DFT results

Within r2SCAN+rVV10, the band of the bend of SiH bonded to Ge and two Si (mixed with the bend of SiH bonded to three Si; the higher in wavenumber of 2 such; one mode per cell) at the reacting site after the step SiH2* → SiH* + H* (bridging neighbouring atoms of two dimers in one row (Si and Ge)) on (001)-oriented silicon (2×1 surface, bare apart from the active site) (2.4 nm² supercell) (remark: the product may have lower forms) is found to have a harmonic wavenumber of 628 cm-1 and a vibrational wavenumber in the harmonic approximation with hydrogen exchanged for deuterium of 476 cm-1.
Within rev-vdW-DF2, the band of the Si-O stretch of O bonded to Hf and Si (the lower in wavenumber of 2 such; one mode per cell) at the reacting site after the step O-H* + O-Hf(NEtMe)3* → (O)2Hf(NEtMe)2* + HNEtMe (earlier: Hf(NEtMe)4 binds at O-H and loses NEtMe as HNEtMe) on amorphous SiO<sub>2</sub> slab bearing 4.1 OH per square nanometer of surface (1.5 nm² supercell) (remark: such values missed their lab check in r2SCAN+rVV10; one small patch, and a learned potential made the glass; the product may have lower forms) is found to have a harmonic wavenumber of 937 cm-1.